Calculated properties

When Cu2MgSiSe2S2 in No. 31 is calculated with r²SCAN, the high-frequency dielectric constant is 6.53, the min ω_opt(Γ) is 48 cm-1, the highest Γ-point phonon frequency including LO–TO splitting is 500 cm-1 and the Pekar factor 1/ε_∞ − 1/ε_0 is 0.0368.

When Ag2CdSiTeSe3 in No. 8 is calculated with r2SCANh, the high-frequency dielectric constant is 7.02, the min ω_opt(Γ) is 30 cm-1 and the highest Γ-point phonon frequency including LO–TO splitting is 423 cm-1.

We ran HSE06, on the structure from r2SCAN on AgV2O6 in No. 2 and found that its high-frequency dielectric constant is 6.88.

We ran HSE06 on orthorhombic Y2W3O12 and found that its high-frequency dielectric constant is 2.54, its min ω_opt(Γ) is 37 cm-1 and its highest Γ-point phonon frequency including LO–TO splitting is 1039 cm-1.

We ran HSE06, on the structure from r2SCAN+U on LiMo2O4 in No. 74 and found that its high-frequency dielectric constant is 6.06.

We ran r²SCAN on K2ZnSi2O6 in No. 20 and found that its high-frequency dielectric constant is 2.56, its min ω_opt(Γ) is 41 cm-1, its highest Γ-point phonon frequency including LO–TO splitting is 1078 cm-1 and its mean infrared-active phonon frequency is 88 cm-1.

When MgHgO2 in No. 166 is calculated with HSEsol, the high-frequency dielectric constant is 4.54, the min ω_opt(Γ) is 140 cm-1 and the highest Γ-point phonon frequency including LO–TO splitting is 782 cm-1.

When MgCd3S4 in No. 215 is calculated with r²SCAN, the high-frequency dielectric constant is 4.94.

We ran r²SCAN on Hg2Nb2O7 in Fd-3m and found that its high-frequency dielectric constant is 6.90, its min ω_opt(Γ) is -109 cm-1 and its highest Γ-point phonon frequency including LO–TO splitting is 872 cm-1.

When CaLaCrTiO6 in No. 4 is calculated with HSE06, on the structure from r2SCAN+U, the high-frequency dielectric constant is 4.99.

We ran r²SCAN on orthorhombic perovskite SrZrO3 in No. 62 and found that its high-frequency dielectric constant is 4.25, its min ω_opt(Γ) is 95 cm-1 and its highest Γ-point phonon frequency including LO–TO splitting is 787 cm-1.

We ran B3LYP on Y2ScN3 in C2/m and found that its high-frequency dielectric constant is 7.98, its min ω_opt(Γ) is 134 cm-1 and its highest Γ-point phonon frequency including LO–TO splitting is 614 cm-1.

We ran r²SCAN on Na2ZnGeO4 in No. 7 and found that its high-frequency dielectric constant is 2.88, its min ω_opt(Γ) is 99 cm-1, its highest Γ-point phonon frequency including LO–TO splitting is 796 cm-1 and its mean infrared-active phonon frequency is 295 cm-1.

When CaCuGe2O6 in No. 15 is calculated with HSE06, on the structure from r2SCAN+U, the high-frequency dielectric constant is 3.43.

We ran r2SCANh on CsSbTeO6 in No. 74 and found that its high-frequency dielectric constant is 3.43, its min ω_opt(Γ) is 66 cm-1 and its highest Γ-point phonon frequency including LO–TO splitting is 868 cm-1.

When scheelite-type ZrGeO4 is calculated with r²SCAN, the high-frequency dielectric constant is 4.53, the min ω_opt(Γ) is 169 cm-1, the highest Γ-point phonon frequency including LO–TO splitting is 833 cm-1 and the mean infrared-active phonon frequency is 260 cm-1.